DFT results

According to LDA, GaAl4As5 (No. 119) has a hole conductivity effective mass (directional harmonic mean) of 0.194 m0.
According to rVV10, GaAlSeS (No. 164) has a hole conductivity effective mass (directional harmonic mean) of 0.354 m0, a G_H of 18.30 GPa, a VRH-averaged elastic modulus E of 46.36 GPa, a single-crystal elastic constant C11 of 96.14 GPa and a single-crystal elastic constant C12 of 26.27 GPa.
According to r2SCAN, B4AlSb2PAs2 (No. 44) has a hole conductivity effective mass (directional harmonic mean) of 0.223 m0 and a mixing energy relative to B4AlP3As2 and B4AlSb3As2 in the Imm2 structure of 2.153 meV per atom.
At the r2SCAN+rVV10 level, Cu2Bi2O2SSe (No. 99) shows a hole conductivity effective mass (directional harmonic mean) of 0.645 m0.